Calculated properties

Cs2SiH6 (space group Fm-3m, No. 225) (under uniaxial strain of -1% in the [001] direction) was studied in DFT (LDA), where its ΔE vs. the undeformed cell equals 0.147 meV per atom and its stress along the uniaxial loading direction (positive for tension) equals -0.245 GPa.